{"formula": "intermetallic Ti3WIr2", "sg": "P4/mmm, no. 123", "xc": "DFT (r2SCAN)", "intensity reflection coefficient at 450 nm [%]": 52, "intensity reflection coefficient at 550 nm [%]": 55, "intensity reflection coefficient at 633 nm [%]": 61, "intensity reflection coefficient at 650 nm [%]": 62}
{"formula": "YCo2BP", "sg": "I4mm, no. 107", "xc": "DFT (r2SCAN)", "intensity reflection coefficient at 450 nm [%]": 38, "intensity reflection coefficient at 550 nm [%]": 50, "intensity reflection coefficient at 633 nm [%]": 46, "intensity reflection coefficient at 650 nm [%]": 46}